Relaxed structures from a DFT study of Co substituting for Ni at the Σ9 (221)[1-10] symmetric tilt grain boundary in CsCl-type NiAl

They can include metastable forms and reference structures, such as a clean host or a free molecule. Learned potentials proposed many of the starting structures, and made any amorphous part.

A periodic cell (Al84CoNi83, net moment 1.1 μB), relaxed in r2SCAN with the first 21 atoms held:
168
Lattice="6.075 6.075 0 -6.075 6.075 0 0 0 27.7289" pbc="T T T"
Al -4.05 4.291 0.31
Al 0 4.291 0.31
Al 4.05 4.291 0.31
Ni 0 2.107 1.282
Ni -4.05 6.519 1.345
Ni 0 6.519 1.345
Ni 4.05 6.519 1.345
Ni -2.025 8.182 1.282
Ni 2.025 8.182 1.282
Ni -2.025 4.365 26.165
Ni 2.025 4.366 26.165
Ni 0 10.44 26.165
Ni -4.05 5.968 26.339
Ni 0 5.968 26.339
Ni 4.05 5.968 26.339
Al -2.025 2.268 27.45
Al 2.025 2.268 27.45
Al 0 8.343 27.45
Al 0 0.327 27.491
Al -2.025 6.402 27.491
Al 2.025 6.402 27.491
Al -2.025 5.587 2.284
Al 2.025 5.587 2.284
Al 0 11.662 2.284
Al -2.026 2.738 2.742
Al 2.024 2.738 2.742
Ni -4.052 4.205 2.738
Ni -0.002 4.205 2.739
Ni 4.048 4.205 2.738
Al -0.001 8.813 2.742
Ni -0.001 1.593 3.661
Ni -2.026 7.668 3.661
Ni 2.023 7.668 3.661
Al -4.051 6.264 4.007
Al -0.001 6.264 4.007
Al 4.049 6.264 4.006
Ni -2.027 4.815 4.534
Ni 2.023 4.815 4.534
Ni -0.002 10.89 4.534
Al -0.001 3.526 5.04
Al -2.026 9.601 5.039
Al 2.024 9.601 5.039
Ni -2.026 2.17 5.437
Ni 2.024 2.17 5.437
Ni -0.001 8.245 5.439
Al -0.001 0.809 5.955
Al -2.026 6.884 5.955
Al 2.024 6.884 5.955
Ni -4.051 5.547 6.412
Ni -0.001 5.548 6.413
Ni 4.049 5.547 6.412
Al -2.026 4.192 6.914
Al 2.023 4.192 6.914
Al -0.002 10.267 6.914
Ni -0.002 2.84 7.4
Ni -2.027 8.913 7.398
Ni 2.023 8.914 7.398
Al -4.052 7.579 7.838
Al -0.002 7.579 7.841
Al 4.048 7.579 7.838
Ni -0.002 0.147 8.362
Ni -2.027 6.222 8.362
Ni 2.024 6.223 8.362
Al -4.052 4.87 8.788
Al -0.002 4.872 8.79
Al 4.047 4.87 8.788
Ni -2.027 3.555 9.304
Ni 2.023 3.555 9.304
Ni -0.002 9.632 9.305
Al -0.002 2.139 9.778
Al -2.027 8.216 9.778
Al 2.022 8.216 9.777
Ni -4.052 6.858 10.153
Ni -0.003 6.861 10.157
Ni 4.047 6.858 10.153
Al -2.026 5.598 10.88
Al 2.021 5.598 10.88
Al -0.002 11.675 10.877
Ni -4.049 4.132 11.095
Ni -0.001 4.129 11.096
Ni 4.046 4.132 11.095
Al -2.028 2.819 11.643
Al 2.023 2.82 11.643
Al -0.002 8.902 11.646
Ni -0.002 1.729 12.306
Ni -2.027 7.803 12.295
Ni 2.022 7.803 12.295
Ni -4.05 6.206 12.466
Ni -0.002 6.203 12.473
Ni 4.045 6.206 12.466
Al -0.003 3.829 13.582
Al -2.028 5.768 13.625
Al 2.024 5.768 13.625
Al -2.013 9.899 13.587
Al 2.009 9.899 13.587
Al -0.002 11.837 13.621
Al -4.06 7.882 14.172
Al -0.003 7.881 14.166
Al 4.054 7.882 14.172
Ni -2.023 3.988 15.148
Ni 2.018 3.988 15.148
Ni -4.041 5.656 15.193
Ni -0.003 5.655 15.208
Ni 4.036 5.656 15.193
Co -0.002 10.059 15.157
Al -0.002 0.469 16.148
Al -2.027 6.585 16.15
Al 2.023 6.585 16.15
Al -0.001 3.349 16.606
Ni -4.058 7.957 16.604
Ni -0.001 7.991 16.596
Ni 4.057 7.957 16.604
Al -2.043 9.434 16.616
Al 2.04 9.434 16.616
Ni -2.019 4.503 17.529
Ni 2.017 4.503 17.529
Ni -0.001 10.547 17.547
Al -4.054 5.898 17.873
Al -0.002 5.91 17.87
Al 4.05 5.898 17.873
Ni -0.002 1.273 18.395
Ni -2.029 7.348 18.403
Ni 2.024 7.348 18.403
Al -2.026 2.565 18.903
Al 2.023 2.565 18.903
Al -0.002 8.628 18.918
Ni -0.001 3.924 19.304
Ni -2.026 9.994 19.311
Ni 2.025 9.993 19.311
Al -2.027 5.281 19.823
Al 2.024 5.281 19.823
Al -0.002 11.356 19.828
Ni -4.054 6.618 20.278
Ni -0.001 6.613 20.285
Ni 4.051 6.618 20.278
Al -0.002 1.9 20.778
Al -2.028 7.972 20.783
Al 2.024 7.972 20.783
Ni -2.028 3.253 21.263
Ni 2.023 3.253 21.263
Ni -0.002 9.326 21.272
Al -4.052 4.588 21.71
Al -0.002 4.586 21.709
Al 4.047 4.588 21.71
Ni -2.028 5.944 22.23
Ni 2.021 5.944 22.231
Ni -0.003 12.021 22.23
Al -4.052 7.296 22.657
Al -0.002 7.294 22.66
Al 4.048 7.296 22.656
Ni -0.002 2.536 23.169
Ni -2.026 8.611 23.172
Ni 2.022 8.61 23.172
Al -2.027 3.951 23.644
Al 2.024 3.951 23.644
Al -0.002 10.028 23.647
Ni -4.051 5.309 24.026
Ni -0.002 5.305 24.027
Ni 4.047 5.309 24.026
Al -0.001 0.496 24.747
Al -2.026 6.57 24.747
Al 2.023 6.57 24.747
Ni -4.052 8.038 24.963
Ni -0.002 8.039 24.964
Ni 4.047 8.037 24.963
Al -0.001 3.271 25.511
Al -2.026 9.348 25.511
Al 2.025 9.348 25.511

A slab (Al84CoNi83, net moment 1.6 μB), relaxed in r2SCAN with the first 21 atoms held:
168
Lattice="6.075 6.075 0 -6.075 6.075 0 0 0 39.63" pbc="T T F"
Ni -2.024 4.349 16.581
Ni 2.026 4.349 16.581
Ni 0.001 10.424 16.581
Ni -4.049 5.957 16.733
Ni 0.001 5.957 16.733
Ni 4.051 5.957 16.733
Al -2.024 2.251 17.849
Al 2.026 2.251 17.849
Al 0.001 8.326 17.849
Al 0.001 0.313 17.891
Al -2.024 6.388 17.891
Al 2.026 6.388 17.891
Al -4.049 4.27 18.435
Al 0.001 4.27 18.435
Al 4.051 4.27 18.435
Ni 0.001 2.087 19.417
Ni -2.024 8.162 19.417
Ni 2.026 8.162 19.417
Ni -4.049 6.499 19.472
Ni 0.001 6.499 19.472
Ni 4.051 6.499 19.472
Al 0.001 0.612 6.497
Al -2.021 6.687 6.497
Al 2.027 6.681 6.499
Ni -4.047 8.029 7.01
Ni 0 8.022 7.011
Ni 4.055 8.022 7.012
Al 0 3.305 7.228
Al -2.022 9.38 7.228
Al 2.027 9.373 7.255
Ni -2.016 4.582 7.859
Ni 2.027 4.568 7.857
Ni -0.004 10.657 7.859
Al -4.049 5.936 8.198
Al 0.009 5.938 8.216
Al 4.043 5.938 8.216
Ni -0.005 1.219 8.84
Ni -2.017 7.294 8.84
Co 2.027 7.307 8.829
Al -2.027 2.573 9.284
Al 2.026 2.567 9.28
Al 0.004 8.648 9.284
Ni 0 3.93 9.693
Ni -2.023 10.005 9.692
Ni 2.026 10.02 9.702
Al -2.02 5.272 10.211
Al 2.026 5.278 10.206
Al -0.003 11.347 10.211
Ni -4.049 6.601 10.661
Ni 0 6.618 10.678
Ni 4.052 6.618 10.678
Al 0.004 1.904 11.177
Al -2.028 7.979 11.177
Al 2.025 7.984 11.176
Ni 2.025 3.255 11.638
Ni -2.018 3.258 11.651
Ni -0.006 9.333 11.651
Al -4.05 4.59 12.106
Al 0.005 4.588 12.103
Al 4.046 4.588 12.103
Ni -2.014 5.953 12.616
Ni 2.024 5.956 12.625
Ni -0.011 12.028 12.617
Al -4.049 7.304 13.041
Al 0.002 7.307 13.052
Al 4.048 7.307 13.052
Ni 0 2.54 13.567
Ni -2.025 8.615 13.567
Ni 2.025 8.615 13.568
Al -2.024 3.955 14.039
Al 2.025 3.951 14.036
Al 0 10.03 14.039
Ni -4.051 5.32 14.405
Ni 0.001 5.315 14.41
Ni 4.047 5.315 14.41
Al 0 0.491 15.146
Al -2.025 6.566 15.146
Al 2.025 6.568 15.148
Ni -4.051 8.032 15.355
Ni -0.001 8.034 15.361
Ni 4.05 8.034 15.361
Al 0.001 3.278 15.898
Al -2.025 9.353 15.898
Al 2.026 9.357 15.897
Al -2.024 5.571 20.412
Al 2.025 5.571 20.412
Al 0.001 11.646 20.412
Al -2.025 2.72 20.874
Al 2.025 2.72 20.874
Ni -4.051 4.189 20.868
Ni -0.001 4.189 20.867
Ni 4.049 4.189 20.867
Al 0 8.795 20.874
Ni -0.001 1.576 21.797
Ni -2.026 7.651 21.797
Ni 2.024 7.651 21.797
Al -4.05 6.248 22.136
Al 0 6.248 22.136
Al 4.05 6.248 22.136
Ni -2.026 4.798 22.662
Ni 2.024 4.798 22.662
Ni -0.001 10.873 22.662
Al -0.001 3.51 23.168
Al -2.026 9.585 23.168
Al 2.024 9.585 23.168
Ni -2.027 2.152 23.574
Ni 2.023 2.152 23.574
Ni -0.001 8.226 23.574
Al -0.002 0.79 24.091
Al -2.027 6.865 24.091
Al 2.023 6.865 24.091
Ni -4.053 5.531 24.539
Ni -0.003 5.531 24.539
Ni 4.047 5.53 24.539
Al -2.028 4.177 25.045
Al 2.022 4.177 25.045
Al -0.003 10.252 25.045
Ni -0.003 2.823 25.523
Ni -2.028 8.898 25.523
Ni 2.022 8.898 25.523
Al -4.054 7.559 25.978
Al -0.004 7.559 25.978
Al 4.046 7.559 25.978
Ni -0.004 0.126 26.5
Ni -2.029 6.201 26.5
Ni 2.021 6.201 26.5
Al -4.055 4.856 26.919
Al -0.005 4.856 26.919
Al 4.045 4.856 26.919
Ni -2.03 3.548 27.432
Ni 2.02 3.548 27.432
Ni -0.005 9.623 27.432
Al -0.005 2.122 27.89
Al -2.03 8.197 27.89
Al 2.02 8.197 27.89
Ni -4.055 6.828 28.305
Ni -0.005 6.828 28.305
Ni 4.045 6.828 28.305
Al -2.03 5.578 29.069
Al 2.02 5.578 29.069
Al -0.005 11.653 29.069
Ni -4.054 4.117 29.228
Ni -0.004 4.116 29.228
Ni 4.046 4.116 29.228
Al -2.03 2.797 29.747
Al 2.02 2.797 29.747
Al -0.005 8.872 29.747
Ni -0.005 1.709 30.373
Ni -2.03 7.784 30.373
Ni 2.02 7.784 30.373
Ni -4.054 6.186 30.624
Ni -0.004 6.185 30.624
Ni 4.046 6.185 30.624
Al -0.004 3.773 31.684
Al -2.029 9.848 31.684
Al 2.021 9.847 31.684
Al -2.029 5.977 31.945
Al 2.021 5.977 31.945
Al -0.004 12.052 31.945
Al -4.054 7.882 32.302
Al -0.005 7.882 32.301
Al 4.045 7.882 32.302
Ni -2.03 4 33.12
Ni 2.02 4 33.12
Ni -4.053 5.574 33.134
Ni -0.003 5.574 33.134
Ni 4.047 5.574 33.134
Ni -0.005 10.075 33.12

A slab (Al84CoNi83, net moment 1 μB), relaxed in r2SCAN with the first 21 atoms held:
168
Lattice="6.075 6.075 0 -6.075 6.075 0 0 0 39.63" pbc="T T F"
Ni -2.024 4.349 16.581
Ni 2.026 4.349 16.581
Ni 0.001 10.424 16.581
Ni -4.049 5.957 16.733
Ni 0.001 5.957 16.733
Ni 4.051 5.957 16.733
Al -2.024 2.251 17.849
Al 2.026 2.251 17.849
Al 0.001 8.326 17.849
Al 0.001 0.313 17.891
Al -2.024 6.388 17.891
Al 2.026 6.388 17.891
Al -4.049 4.27 18.435
Al 0.001 4.27 18.435
Al 4.051 4.27 18.435
Ni 0.001 2.087 19.417
Ni -2.024 8.162 19.417
Ni 2.026 8.162 19.417
Ni -4.049 6.499 19.472
Ni 0.001 6.499 19.472
Ni 4.051 6.499 19.472
Al 0.002 0.57 6.506
Al -2.014 6.688 6.495
Al 2.019 6.688 6.495
Ni -4.036 8.033 7.018
Ni 0.002 8.02 7.011
Ni 4.041 8.033 7.017
Al 0.002 3.297 7.225
Al -2.005 9.4 7.228
Al 2.008 9.4 7.228
Ni -2.018 4.576 7.861
Ni 2.022 4.575 7.861
Co 0.002 10.66 7.88
Al -4.054 5.93 8.2
Al 0.001 5.936 8.21
Al 4.057 5.93 8.2
Ni 0.002 1.233 8.835
Ni -2.032 7.295 8.836
Ni 2.034 7.295 8.836
Al -2.027 2.574 9.284
Al 2.027 2.574 9.285
Al 0 8.655 9.279
Ni 0.001 3.928 9.685
Ni -2.029 10.013 9.703
Ni 2.03 10.012 9.703
Al -2.022 5.277 10.211
Al 2.022 5.277 10.211
Al 0 11.351 10.206
Ni -4.047 6.619 10.673
Ni 0.001 6.619 10.668
Ni 4.048 6.619 10.673
Al 0 1.908 11.178
Al -2.021 7.978 11.178
Al 2.022 7.978 11.178
Ni -2.034 3.258 11.639
Ni 2.034 3.258 11.64
Ni 0 9.332 11.654
Al -4.05 4.593 12.105
Al 0 4.588 12.099
Al 4.051 4.593 12.104
Ni -2.025 5.954 12.626
Ni 2.023 5.954 12.626
Ni -0.001 12.027 12.618
Al -4.05 7.306 13.048
Al 0 7.302 13.049
Al 4.05 7.306 13.047
Ni 0 2.539 13.566
Ni -2.023 8.615 13.569
Ni 2.023 8.614 13.569
Al -2.025 3.951 14.037
Al 2.025 3.951 14.037
Al 0 10.029 14.041
Ni -4.05 5.315 14.41
Ni -0.001 5.311 14.409
Ni 4.048 5.315 14.41
Al 0 0.492 15.145
Al -2.024 6.565 15.147
Al 2.023 6.565 15.147
Ni -4.049 8.032 15.359
Ni -0.001 8.034 15.359
Ni 4.048 8.032 15.359
Al 0.001 3.277 15.898
Al -2.024 9.353 15.899
Al 2.026 9.353 15.899
Al -2.024 5.572 20.413
Al 2.026 5.572 20.413
Al 0.001 11.646 20.412
Al -2.025 2.721 20.873
Al 2.025 2.721 20.873
Ni -4.05 4.19 20.867
Ni 0 4.19 20.867
Ni 4.049 4.19 20.867
Al 0 8.796 20.874
Ni 0 1.578 21.797
Ni -2.025 7.653 21.797
Ni 2.025 7.653 21.797
Al -4.049 6.249 22.136
Al 0.001 6.249 22.136
Al 4.051 6.249 22.136
Ni -2.024 4.799 22.663
Ni 2.025 4.799 22.663
Ni 0.001 10.875 22.663
Al 0.001 3.512 23.168
Al -2.024 9.587 23.168
Al 2.025 9.587 23.168
Ni -2.025 2.153 23.574
Ni 2.025 2.153 23.574
Ni 0 8.228 23.574
Al 0 0.792 24.091
Al -2.025 6.867 24.091
Al 2.025 6.867 24.091
Ni -4.05 5.532 24.539
Ni 0 5.532 24.538
Ni 4.05 5.532 24.539
Al -2.025 4.179 25.045
Al 2.025 4.179 25.045
Al -0.001 10.254 25.045
Ni -0.001 2.825 25.523
Ni -2.025 8.9 25.523
Ni 2.024 8.9 25.523
Al -4.051 7.561 25.977
Al -0.001 7.561 25.977
Al 4.049 7.561 25.977
Ni -0.001 0.128 26.5
Ni -2.026 6.203 26.5
Ni 2.024 6.203 26.5
Al -4.052 4.858 26.919
Al -0.002 4.858 26.919
Al 4.048 4.858 26.919
Ni -2.027 3.55 27.432
Ni 2.023 3.55 27.432
Ni -0.002 9.625 27.432
Al -0.002 2.124 27.89
Al -2.027 8.199 27.89
Al 2.023 8.199 27.89
Ni -4.052 6.83 28.305
Ni -0.002 6.83 28.305
Ni 4.048 6.83 28.305
Al -2.026 5.58 29.069
Al 2.024 5.58 29.069
Al -0.001 11.655 29.069
Ni -4.05 4.119 29.227
Ni 0 4.119 29.227
Ni 4.05 4.119 29.227
Al -2.026 2.8 29.747
Al 2.024 2.8 29.747
Al -0.001 8.874 29.747
Ni -0.001 1.712 30.373
Ni -2.026 7.787 30.373
Ni 2.024 7.787 30.373
Ni -4.05 6.188 30.624
Ni 0 6.188 30.623
Ni 4.05 6.188 30.623
Al 0 3.775 31.684
Al 2.025 9.85 31.684
Al -2.025 9.85 31.684
Al -2.024 5.98 31.944
Al 2.026 5.979 31.944
Al 0 12.055 31.945
Al -4.05 7.884 32.301
Al -0.001 7.884 32.301
Al 4.049 7.884 32.301
Ni -2.026 4.003 33.12
Ni 2.024 4.003 33.12
Ni -4.049 5.577 33.133
Ni 0.001 5.577 33.133
Ni 4.051 5.577 33.133
Ni -0.001 10.078 33.12

A slab (Al84CoNi83, net moment 0.2 μB), relaxed in r2SCAN with the first 21 atoms held:
168
Lattice="6.075 6.075 0 -6.075 6.075 0 0 0 39.63" pbc="T T F"
Ni -2.024 4.349 16.581
Ni 2.026 4.349 16.581
Ni 0.001 10.424 16.581
Ni -4.049 5.957 16.733
Ni 0.001 5.957 16.733
Ni 4.051 5.957 16.733
Al -2.024 2.251 17.849
Al 2.026 2.251 17.849
Al 0.001 8.326 17.849
Al 0.001 0.313 17.891
Al -2.024 6.388 17.891
Al 2.026 6.388 17.891
Al -4.049 4.27 18.435
Al 0.001 4.27 18.435
Al 4.051 4.27 18.435
Ni 0.001 2.087 19.417
Ni -2.024 8.162 19.417
Ni 2.026 8.162 19.417
Ni -4.049 6.499 19.472
Ni 0.001 6.499 19.472
Ni 4.051 6.499 19.472
Al 0.001 0.609 6.497
Al -2.024 6.684 6.497
Al 2.026 6.684 6.497
Ni -4.048 8.019 7.014
Ni 0.002 8.019 7.014
Ni 4.052 8.019 7.014
Al 0.001 3.303 7.236
Al -2.024 9.378 7.236
Al 2.026 9.378 7.236
Ni -2.024 4.576 7.861
Ni 2.026 4.576 7.861
Ni 0.001 10.651 7.861
Al -4.049 5.935 8.209
Al 0 5.935 8.209
Al 4.05 5.935 8.209
Ni 0.001 1.224 8.837
Ni -2.024 7.299 8.838
Ni 2.026 7.299 8.837
Al -2.025 2.573 9.284
Al 2.025 2.573 9.284
Al 0 8.648 9.284
Ni 0 3.939 9.694
Ni -2.025 10.014 9.694
Ni 2.025 10.014 9.694
Al -2.025 5.276 10.211
Al 2.025 5.276 10.211
Al 0 11.351 10.211
Ni -4.05 6.617 10.672
Ni 0 6.617 10.672
Ni 4.05 6.617 10.672
Al 0 1.906 11.177
Al -2.025 7.981 11.177
Al 2.025 7.981 11.177
Ni -2.025 3.256 11.645
Ni 2.025 3.256 11.645
Ni 0 9.331 11.645
Al -4.05 4.59 12.103
Al 0 4.59 12.103
Al 4.05 4.59 12.103
Ni -2.026 5.953 12.624
Ni 2.024 5.953 12.624
Ni -0.001 12.028 12.624
Al -4.05 7.305 13.047
Al 0 7.305 13.047
Al 4.05 7.306 13.047
Ni -0.001 2.539 13.568
Ni -2.026 8.614 13.568
Ni 2.024 8.614 13.568
Al -2.025 3.952 14.038
Al 2.025 3.952 14.038
Al 0 10.027 14.038
Ni -4.051 5.315 14.409
Ni -0.002 5.315 14.409
Ni 4.048 5.315 14.409
Al 0 0.491 15.147
Al -2.025 6.566 15.147
Al 2.024 6.566 15.147
Ni -4.051 8.033 15.359
Ni -0.001 8.033 15.359
Ni 4.049 8.033 15.359
Al 0.001 3.278 15.898
Al -2.025 9.353 15.898
Al 2.026 9.353 15.898
Al -2.025 5.57 20.411
Al 2.025 5.569 20.413
Al 0 11.645 20.411
Al -2.026 2.72 20.873
Al 2.024 2.72 20.875
Ni -4.052 4.189 20.866
Ni -0.002 4.188 20.868
Ni 4.049 4.188 20.868
Al 0 8.795 20.874
Ni -0.003 1.576 21.797
Ni 2.023 7.648 21.795
Ni -2.026 7.65 21.796
Al -4.051 6.248 22.133
Al -0.001 6.246 22.137
Al 4.049 6.246 22.137
Ni -2.027 4.796 22.66
Ni 2.023 4.797 22.665
Ni -0.002 10.87 22.66
Al -0.002 3.509 23.169
Al -2.028 9.584 23.169
Al 2.023 9.582 23.166
Ni -2.028 2.15 23.575
Ni 2.022 2.149 23.577
Ni -0.002 8.225 23.574
Al -0.004 0.788 24.091
Al -2.028 6.863 24.091
Al 2.022 6.863 24.09
Ni -4.054 5.528 24.527
Ni -0.004 5.529 24.541
Ni 4.046 5.529 24.541
Al -2.029 4.177 25.041
Al 2.02 4.174 25.049
Al -0.005 10.252 25.041
Ni -0.006 2.822 25.525
Ni -2.03 8.897 25.525
Ni 2.02 8.895 25.522
Al -4.056 7.553 25.978
Al -0.005 7.558 25.979
Al 4.042 7.557 25.979
Ni -0.016 0.124 26.502
Ni -2.021 6.199 26.502
Ni 2.019 6.202 26.497
Al -4.057 4.856 26.904
Al -0.002 4.856 26.925
Al 4.037 4.856 26.925
Ni -2.027 3.549 27.423
Ni 2.018 3.543 27.441
Ni -0.012 9.624 27.424
Al -0.007 2.115 27.889
Al -2.033 8.191 27.888
Al 2.017 8.201 27.894
Ni -4.057 6.812 28.303
Ni 0.003 6.834 28.318
Ni 4.032 6.834 28.319
Al -2.026 5.574 29.064
Al 2.017 5.571 29.075
Al -0.013 11.649 29.064
Ni -4.056 4.137 29.209
Ni -0.007 4.1 29.227
Ni 4.045 4.1 29.227
Al -2.046 2.801 29.741
Al 0.007 8.875 29.741
Al 2.017 2.778 29.756
Co 2.018 7.764 30.34
Ni -0.023 1.697 30.366
Ni -2.017 7.772 30.366
Ni -0.02 6.148 30.624
Ni 4.056 6.147 30.624
Ni -4.057 6.189 30.627
Al -0.014 3.751 31.687
Al -2.027 9.826 31.687
Al 2.018 9.812 31.661
Al -2.03 5.972 31.949
Al 2.018 5.976 31.929
Al -0.009 12.046 31.948
Al -4.059 7.867 32.32
Al 0.031 7.877 32.266
Al 4.002 7.877 32.266
Ni -2.033 3.991 33.123
Ni 2.016 3.996 33.104
Ni -4.057 5.541 33.116
Ni 0 5.563 33.128
Ni 4.036 5.563 33.129
Ni -0.009 10.066 33.123

A slab (Al84CoNi83, net moment 2.1 μB), relaxed in r2SCAN with the first 21 atoms held:
168
Lattice="6.075 6.075 0 -6.075 6.075 0 0 0 39.63" pbc="T T F"
Ni -2.024 4.349 16.581
Ni 2.026 4.349 16.581
Ni 0.001 10.424 16.581
Ni -4.049 5.957 16.733
Ni 0.001 5.957 16.733
Ni 4.051 5.957 16.733
Al -2.024 2.251 17.849
Al 2.026 2.251 17.849
Al 0.001 8.326 17.849
Al 0.001 0.313 17.891
Al -2.024 6.388 17.891
Al 2.026 6.388 17.891
Al -4.049 4.27 18.435
Al 0.001 4.27 18.435
Al 4.051 4.27 18.435
Ni 0.001 2.087 19.417
Ni -2.024 8.162 19.417
Ni 2.026 8.162 19.417
Ni -4.049 6.499 19.472
Ni 0.001 6.499 19.472
Ni 4.051 6.499 19.472
Al 0.003 0.61 6.497
Al -2.022 6.685 6.497
Al 2.028 6.685 6.497
Ni -4.047 8.02 7.014
Ni 0.003 8.02 7.014
Ni 4.053 8.02 7.014
Al 0.002 3.304 7.236
Al -2.023 9.379 7.236
Al 2.027 9.379 7.236
Ni -2.023 4.577 7.86
Ni 2.027 4.577 7.86
Ni 0.002 10.652 7.86
Al -4.048 5.936 8.209
Al 0.002 5.936 8.209
Al 4.052 5.936 8.209
Ni 0.002 1.225 8.837
Ni -2.023 7.3 8.837
Ni 2.027 7.3 8.837
Al -2.024 2.574 9.283
Al 2.026 2.574 9.284
Al 0.001 8.649 9.284
Ni 0.001 3.94 9.694
Ni -2.024 10.015 9.694
Ni 2.026 10.015 9.694
Al -2.024 5.277 10.21
Al 2.026 5.277 10.211
Al 0.001 11.352 10.21
Ni -4.049 6.618 10.672
Ni 0.001 6.618 10.672
Ni 4.051 6.618 10.672
Al 0.001 1.907 11.177
Al -2.024 7.982 11.177
Al 2.026 7.982 11.177
Ni -2.025 3.257 11.645
Ni 2.025 3.257 11.645
Ni 0 9.332 11.645
Al -4.049 4.591 12.102
Al 0 4.591 12.102
Al 4.051 4.59 12.102
Ni -2.025 5.953 12.624
Ni 2.025 5.954 12.623
Ni -0.001 12.028 12.623
Al -4.05 7.306 13.047
Al 0 7.306 13.047
Al 4.05 7.306 13.047
Ni 0 2.539 13.568
Ni -2.025 8.614 13.568
Ni 2.025 8.614 13.568
Al -2.025 3.953 14.038
Al 2.025 3.953 14.038
Al 0 10.028 14.038
Ni -4.051 5.316 14.409
Ni -0.001 5.316 14.409
Ni 4.049 5.316 14.409
Al 0 0.491 15.147
Al -2.025 6.566 15.147
Al 2.025 6.566 15.147
Ni -4.051 8.033 15.359
Ni -0.001 8.033 15.359
Ni 4.049 8.033 15.359
Al 0.001 3.279 15.898
Al -2.024 9.354 15.898
Al 2.026 9.354 15.898
Al -2.024 5.571 20.412
Al 2.026 5.571 20.412
Al 0.001 11.646 20.412
Al -2.025 2.721 20.873
Al 2.025 2.721 20.874
Ni -4.051 4.189 20.868
Ni -0.001 4.189 20.867
Ni 4.049 4.189 20.867
Al 0 8.796 20.873
Ni -0.001 1.577 21.796
Ni -2.025 7.652 21.797
Ni 2.025 7.651 21.797
Al -4.05 6.249 22.136
Al 0 6.248 22.136
Al 4.05 6.248 22.136
Ni -2.025 4.799 22.663
Ni 2.025 4.8 22.663
Ni 0 10.874 22.663
Al 0 3.511 23.168
Al -2.025 9.586 23.168
Al 2.025 9.585 23.168
Ni -2.025 2.152 23.574
Ni 2.025 2.153 23.573
Ni -0.001 8.227 23.573
Al 0 0.791 24.09
Al -2.026 6.866 24.09
Al 2.024 6.866 24.09
Ni -4.051 5.531 24.538
Ni -0.002 5.532 24.539
Ni 4.05 5.532 24.539
Al -2.026 4.177 25.045
Al 2.024 4.179 25.044
Al -0.001 10.252 25.045
Ni -0.001 2.824 25.523
Ni -2.027 8.899 25.524
Ni 2.024 8.897 25.523
Al -4.051 7.56 25.976
Al -0.002 7.561 25.978
Al 4.049 7.561 25.978
Ni -0.002 0.126 26.497
Ni -2.026 6.201 26.497
Ni 2.024 6.204 26.499
Al -4.052 4.854 26.919
Al -0.001 4.857 26.92
Al 4.047 4.858 26.92
Ni -2.025 3.55 27.434
Ni 2.023 3.551 27.429
Ni -0.004 9.625 27.434
Al -0.002 2.122 27.89
Al -2.028 8.197 27.891
Al 2.023 8.201 27.891
Ni -4.053 6.824 28.299
Ni 0 6.831 28.304
Ni 4.046 6.831 28.305
Al -2.025 5.581 29.064
Al 2.023 5.577 29.072
Al -0.004 11.655 29.063
Ni -4.051 4.124 29.235
Ni -0.001 4.118 29.227
Ni 4.049 4.118 29.228
Al -2.025 2.799 29.749
Al 2.023 2.795 29.74
Al -0.002 8.873 29.749
Ni -0.002 1.709 30.375
Ni -2.026 7.784 30.377
Ni 2.024 7.785 30.367
Ni -4.05 6.189 30.631
Ni 0.006 6.188 30.623
Ni 4.043 6.187 30.622
Al 0.015 3.78 31.682
Al 2.025 9.832 31.694
Al -2.041 9.856 31.682
Al -2.026 5.955 31.92
Al 0.001 12.03 31.919
Al 2.025 6.001 31.969
Al -4.051 7.891 32.294
Al -0.025 7.886 32.305
Al 4.074 7.886 32.306
Ni -2.015 4.014 33.135
Ni 2.024 4.007 33.123
Ni -0.012 5.584 33.138
Ni 4.063 5.584 33.139
Ni -0.01 10.09 33.136
Co -4.05 5.517 33.282
